First-principles data

compound; system; theory; remark; Hill bulk modulus [GPa]; Hill shear modulus [GPa]
polar orthorhombic (Pca21) ZrO2 with Al on 12.5% of the cation sites, Ti on 6.25% of the cation sites and compensating vacancies on 3.12% of the O sites; stress-free, one quasi-random Zr26Al4Ti2O62 cell; r2SCAN+rVV10; "not checked against measurements; uncertain, as one strain is very soft"; 167; 77
Pca2_1 ZrO2:Ge with 6.25% Ge on the cation sublattice and 3.12% uncompensated O vacancies on the O sublattice; stress-free, one quasi-random Zr30Ge2O62 cell; r2SCAN; not checked against measurements; 171; 91
polar Pca2₁ phase of Hf0.5Zr0.5O2 with 12.5 cat.% In and compensating vacancies on 3.12% of O sites; stress-free, one quasi-random Hf14Zr14In4O62 cell; r2SCAN+rVV10; not checked against measurements; 205; 87
polar orthorhombic (Pca21) ZrO2 with 12.5% Ge on the cation sites, the dopants clustered on neighbouring sites; stress-free, Zr28Ge4O64 cell; HSE06; "not checked against measurements; uncertain, as one strain is very soft"; 175; 80
polar orthorhombic (Pca21) HfO2 with Sc on 12.5% of the cation sites and Ta on 12.5% of the cation sites; stress-free, one quasi-random Hf24Sc4Ta4O64 cell; LDA; not checked against measurements; 230; 117
polar orthorhombic (Pca21) HfO2 with Zr on 50% of the cation sites, with the dopants filling adjacent cation planes in turn, normal to the polar phase's b axis; stress-free, Hf16Zr16O64 cell; HSE06; not checked against measurements; 216; 115
polar orthorhombic (Pca21) ZrO2 with Y on 6.25% of the cation sites and compensating vacancies on 1.56% of the O sites; stress-free, one quasi-random Zr30Y2O63 cell; LDA; not checked against measurements; 220; 100
polar orthorhombic (Pca21) HfO2 with Si on 3.12% of the cation sites and Sn on 3.12% of the cation sites; stress-free, one quasi-random Hf30SiSnO64 cell; HSE06; not checked against measurements; 177; 99
yttrium and tungsten co-doped ZrO2, monoclinic P21/c polymorph, 12.5% and 6.25% of cation sites respectively; stress-free, one quasi-random Zr26Y4W2O64 cell; r2SCAN+rVV10; not checked against measurements; 152; 87
tetragonal P42/nmc phase of ZrO2 with 6.25% Si on cation sites, the dopants filling neighbouring cation planes one after another, planes normal to the polar phase's b axis; stress-free, Zr30Si2O64 cell; r2SCAN+rVV10; not checked against measurements; 203; 70
polar orthorhombic (Pca21) ZrO2 with Yb on 18.8% of the cation sites and compensating vacancies on 4.69% of the O sites; stress-free, one quasi-random Zr26Yb6O61 cell; LDA; "not checked against measurements; the polar phase is strongly distorted"; 210; 86
polar orthorhombic (Pca21) HfO2 with Sc on 12.5% of the cation sites and Nb on 12.5% of the cation sites; stress-free, one quasi-random Hf24Sc4Nb4O64 cell; PBEsol; not checked against measurements; 205; 108
polar orthorhombic (Pca21) HfO2 with Ba on 3.12% of the cation sites and Nb on 6.25% of the cation sites; stress-free, one quasi-random Hf29Nb2BaO64 cell; r2SCAN+rVV10; not checked against measurements; 211; 111
ZrO2 in the monoclinic P21/c structure, Sn content 6.25% of cation sites, uncompensated oxygen-vacancy content 3.12% of oxygen sites; stress-free, one quasi-random Zr30Sn2O62 cell; r2SCAN+rVV10; not checked against measurements; 147; 85
polar orthorhombic (Pca21) HfO2 with Ga on 12.5% of the cation sites and Nb on 12.5% of the cation sites; stress-free, one quasi-random Hf24Ga4Nb4O64 cell; PBEsol; "not checked against measurements; uncertain, as one strain is very soft"; 167; 90
charge-compensated Ho-doped tetragonal Hf0.5Zr0.5O2 (P42/nmc) with Ho on 6.25% of cation sites and vacancies on 1.56% of O sites; stress-free, one quasi-random Hf15Zr15Ho2O63 cell; r2SCAN+rVV10; not checked against measurements; 200; 72